DFT results

ordered In₀.₅Ga₀.₂₅Al₀.₂₅Sb (No. 160), (112̄0) face, 4.6 Å slab
functional: revPBE
electron affinity: 3.4 eV

ordered In₀.₄Ga₀.₆As₀.₈Sb₀.₂ (No. 8), (010) face, 6.3 Å slab
functional: revTPSS
electron affinity: 4.7 eV

cubic Na₂S, (111) face, 15.1 Å slab
functional: GGA-PBE
electron affinity: 1.6 eV

MoHfN₂O₂ (No. 12), (110) face, 11.2 Å slab
functional: r²SCAN+rVV10
electron affinity: 4.5 eV